First-principles data

* 1T-PtSe2 [P-3m1], neutral Se-on-Pt antisite, under -1.5% of biaxial strain in the (0001) plane, 27-atom cell, Pt-rich: PBE+D3(BJ) energy of formation 2.1 eV
* 2H-SiC, neutral Si vacancy (V_Si), 36-atom host supercell: PBEsol+D3(BJ) (remark: doubtful) total magnetization of the cell 0.222 Bohr magnetons, highest spin moment of any atom 0.401 Bohr magnetons
* GaAlPSb [R3m], (11-20) surface, 8.2 Å film: PBEsol calculated bandgap 0.8 eV
* AgAuF4 [Fmmm, #69], K dopant on an Ag site (K_Ag), on 1 of 4 sublattice sites: PBEsol substitution energy E_sub -4.2 eV